Simulation summary

VAu3 [I4/mmm], neutral Au-on-V antisite, 32-atom cell by r2SCAN => average displacement of first-nearest-neighbor atoms away from the defect site 0.032 Å, largest displacement of a host atom 0.043 Å
PtBiSb [P213], neutral Sb-on-Bi antisite, 24-atom cell by r2SCAN => average displacement of first-nearest-neighbor atoms away from the defect site -0.060 Å, largest displacement of a host atom 0.061 Å
ZrPdIn2 [P4/mmm], neutral In-on-Pd antisite, 32-atom cell by r2SCAN => average displacement of first-nearest-neighbor atoms away from the defect site 0.116 Å, largest displacement of a host atom 0.116 Å
Co5Ni [P-62m], neutral Ni vacancy, 36-atom cell by PBEsol => average displacement of first-nearest-neighbor atoms away from the defect site -0.023 Å, largest displacement of a host atom 0.037 Å
V6AlSn [Pm-3], neutral Sn vacancy, 32-atom cell by r2SCAN => average displacement of first-nearest-neighbor atoms away from the defect site -0.094 Å, largest displacement of a host atom 0.095 Å
HfIrIn [P-62m], neutral Hf vacancy, 27-atom cell by r2SCAN => average displacement of first-nearest-neighbor atoms away from the defect site -0.020 Å, largest displacement of a host atom 0.244 Å
Fe6BGe2 [P-62m, No. 189], neutral Ge vacancy (V_{Ge}), 27-atom cell by PBEsol => average displacement of first-nearest-neighbor atoms away from the defect site -0.062 Å, largest displacement of a host atom 0.088 Å
La2Au4AgGe3 [P-4m2, No. 115], neutral Au vacancy (V_{Au}) (site 3 of 3), 30-atom cell by r2SCAN => average displacement of first-nearest-neighbor atoms away from the defect site -0.346 Å, largest displacement of a host atom 0.808 Å
CdZn6O7 [C2, No. 5], neutral O vacancy (V_{O}) (site 2 of 4), 28-atom cell by r2SCAN => average displacement of first-nearest-neighbor atoms away from the defect site -0.183 Å, largest displacement of a host atom 0.189 Å
Y3CuAl3 [P-1, No. 2], neutral Cu on the Al site (Cu_{Al}) (next to 3 Cu), 28-atom cell by r2SCAN => average displacement of first-nearest-neighbor atoms away from the defect site 0.026 Å, largest displacement of a host atom 0.168 Å
W3Ru3Pt2 [Pmmm, No. 47], neutral Pt vacancy (V_{Pt}), 32-atom cell by r2SCAN => average displacement of first-nearest-neighbor atoms away from the defect site -0.051 Å, largest displacement of a host atom 0.084 Å
La8Ge5Sb [I-4, No. 82], neutral La vacancy (V_{La}) (9-fold site), 28-atom cell by r2SCAN => average displacement of first-nearest-neighbor atoms away from the defect site -0.003 Å, largest displacement of a host atom 0.426 Å
TiNbO4 [Cm, No. 8], neutral O vacancy (V_{O}) (site 8 of 9), 36-atom cell by r2SCAN => average displacement of first-nearest-neighbor atoms away from the defect site -0.239 Å, largest displacement of a host atom 0.472 Å
CaIrO3-type MnGeO3, neutral Ge on the Mn site (Ge_{Mn}), 30-atom cell by r2SCAN (remark: not the ground state) => average displacement of first-nearest-neighbor atoms away from the defect site 0.042 Å, largest displacement of a host atom 0.082 Å
orthorhombic Ga2Se3, neutral Ga vacancy (V_{Ga}), 45-atom cell by r2SCAN => average displacement of first-nearest-neighbor atoms away from the defect site -0.103 Å, largest displacement of a host atom 0.353 Å
ZrNbSb [Pnma, No. 62], neutral Zr vacancy (V_{Zr}), 24-atom cell by r2SCAN => average displacement of first-nearest-neighbor atoms away from the defect site -0.051 Å, largest displacement of a host atom 0.156 Å
MnGa2O4 [I-4, No. 82], neutral Mn vacancy (V_{Mn}), 35-atom cell by r2SCAN => average displacement of first-nearest-neighbor atoms away from the defect site 0.483 Å, largest displacement of a host atom 1.023 Å
RuFe2Ga [F-43m, No. 216], neutral Ru on the Fe site (Ru_{Fe}) (next to 4 Fe and 4 Ru), 32-atom cell by r2SCAN => average displacement of first-nearest-neighbor atoms away from the defect site 0.034 Å, largest displacement of a host atom 0.038 Å
TaMo3CN3 [P3m1], neutral C-on-N antisite (site 2 of 3), 32-atom cell by r2SCAN => average displacement of first-nearest-neighbor atoms away from the defect site -0.034 Å, largest displacement of a host atom 0.087 Å
HfPdSn [P63mc], neutral Sn-on-Hf antisite, 36-atom cell by r2SCAN => average displacement of first-nearest-neighbor atoms away from the defect site 0.025 Å, largest displacement of a host atom 0.077 Å
Zr4CoGa [P4/mcc], neutral Co vacancy, 24-atom cell by r2SCAN => average displacement of first-nearest-neighbor atoms away from the defect site 0.031 Å, largest displacement of a host atom 0.033 Å
MgMnBi2S4Br2 [C2/m, No. 12], neutral Br on the S site (Br_{S}) (3-fold site), 30-atom cell by r2SCAN (remark: not the ground state) => average displacement of first-nearest-neighbor atoms away from the defect site 0.187 Å, largest displacement of a host atom 0.236 Å
Nb5W4Al [P4/mmm, No. 123], neutral Al on the W site (Al_{W}) (14-fold site), 40-atom cell by r2SCAN => average displacement of first-nearest-neighbor atoms away from the defect site 0.014 Å, largest displacement of a host atom 0.062 Å
SrAgVTe3 [P2_1/m, No. 11], neutral vanadium on the Ag site, 24-atom cell by r2SCAN => average displacement of first-nearest-neighbor atoms away from the defect site -0.064 Å, largest displacement of a host atom 0.331 Å